{"compound": "(100)-oriented K₃TiS₃ surface", "space_group": "Cmce", "method": "r2SCAN meta-GGA", "VBM depth below vacuum [eV]": 2.01}
{"compound": "(310)-oriented La₂Tm₃Ru₂ surface", "space_group": "P-1", "method": "r2SCAN meta-GGA", "work function [eV]": 3.00}
{"compound": "In₅Zr₅Nb₄N₆", "space_group": "P3m1", "method": "r2SCAN meta-GGA", "formation energy from the elements [eV/atom]": -1.08}
{"compound": "LiMgOF", "space_group": "P-6m2", "system": "(0001) surface", "method": "r2SCAN meta-GGA", "surface energy [J/m^2]": 0.54}
{"compound": "LiBiCuSbS4", "space_group": "Pmn21", "method": "r²SCAN+D4", "volume [Å³/atom]": 21.8}
{"compound": "BaVO₃", "space_group": "P1", "method": "r²SCAN+U", "volume [Å³/atom]": 13.0}
{"compound": "Ca₄GdO₄N", "space_group": "I4/m", "method": "HSE06 hybrid DFT", "calculated direct band gap [eV]": 2.39, "calculated band gap in the presence of spin-orbit coupling [eV]": 2.39}
{"compound": "CoAsTe", "space_group": "P213", "method": "r2SCAN meta-GGA", "net spin moment [Bohr magnetons per atom]": 0.00}